formula; space group; functional; shear modulus [GPa]; Young's modulus of elasticity [GPa]; transverse contraction ratio; mass density [g cm⁻³]; modulus of hydrostatic compression [GPa]; A^U; experiment
Ti2CrGe6; C222; r²SCAN; 91.8; 215; 0.17; 6.94; 107; 0.07; -
La2YScS4; P2/m; r²SCAN; 46.3; 119; 0.28; 5.02; 91.1; 2.2; -
NaMnVO4; Pnma; r2SCAN+U; 36.5; 95.9; 0.31; 3.70; 85.5; 0.54; -
NaRhGeO4; Imma; r²SCAN; 64.2; 169; 0.32; 5.53; 155; 1.0; -
BaLaAuSe3; P21/m; r2SCAN+rVV10; 22.5; 58.0; 0.29; 6.65; 44.8; 0.62; -
Ni4PdAlAs; P4/mmm; r²SCAN; 87.4; 227; 0.30; 8.38; 186; 0.23; -
Y2CoIr3; R-3m; r²SCAN; 73.7; 195; 0.32; 13; 182; 0.41; -
Y4Ag2AuAl; R-3m; r²SCAN; 28.5; 76.1; 0.33; 6.98; 76.3; 0.75; -
V2PtGa; P4/mmm; r²SCAN; 45.3; 124; 0.37; 10.6; 165; 20; -
La3CuAl3; C2/m; r²SCAN; 24.5; 62.6; 0.28; 5.38; 41.8; 2.1; -
PrAuAl; Pnma; r²SCAN; 34.8; 91.9; 0.32; 8.94; 84.1; 0.76; -
ordered CdTe0.25S0.75; R3m; r2SCAN+rVV10; 15.2; 41.8; 0.38; 5.14; 55.9; 1.4; -
CaSn(CO3)2; R-3; r²SCAN; 24.8; 67.3; 0.35; 3.52; 72.5; 2.1; -
YbNiSi2; Cmcm; r²SCAN; 65.2; 165; 0.26; 7.48; 115; 0.30; -
Hf4C2BiTe; P-6m2; r²SCAN; 76.1; 194; 0.27; 12.5; 144; 0.26; -
beta-diniobium nitride; -; r²SCAN; 135; 348; 0.29; 8.21; 271; 0.22; Nb2N (phase not stated): density 8.231 g/cm³ (X-ray density)
SrZrPd2; P4/mmm; r²SCAN; 30.6; 81.2; 0.33; 7.36; 78.0; 0.41; -
KHPO3F; P21; r²SCAN; 9.6; 25.1; 0.31; 2.37; 21.0; 0.79; -
C12H8CoN4; C2/c; r2SCAN+rVV10; 11.9; 30.0; 0.26; 1.73; 8.8; 16; -
Y3Se2S; P-3m1; r²SCAN; 39.3; 103; 0.31; 5.51; 88.5; 3.6; -
HgIn4P4S; R3m; r2SCAN+rVV10; 29.8; 78.1; 0.31; 5.31; 68.6; 0.81; -
Hf7P4; C2/m; r²SCAN; 78.5; 202; 0.29; 11.6; 156; 0.98; -
C24H16Cl2CuN2O4; P-1; r2SCAN+rVV10; 7.5; 19.7; 0.32; 1.70; 12.4; 22; -
PdAl5; I4/mcm; r²SCAN; 53.8; 137; 0.27; 3.98; 101; 0.33; -
Cr2FeB2; P4/mbm; r²SCAN; 211; 507; 0.20; 6.86; 282; 0.19; -
BaP3; C2/m; r²SCAN; 26.1; 65.9; 0.26; 3.88; 44.9; 0.56; -
Y2Co2Ru; C2/c; r²SCAN; 33.3; 90.0; 0.35; 7.14; 98.8; 0.97; -
MgTiPt6; P4/mmm; r²SCAN; 104; 271; 0.30; 17.1; 231; 0.27; -
ScZr5Ga3; P63/mcm; r²SCAN; 56.3; 143; 0.27; 6.55; 106; 0.25; -
Sc2ZnGa2; P4/mbm; r²SCAN; 59.4; 145; 0.22; 5.35; 87.3; 0.33; -
Al6Ge5; R-3c; r²SCAN; 50.1; 123; 0.22; 3.95; 73.8; 0.16; -
ZrRhAl; P-62m; r²SCAN; 52.3; 142; 0.35; 7.14; 159; 1.3; -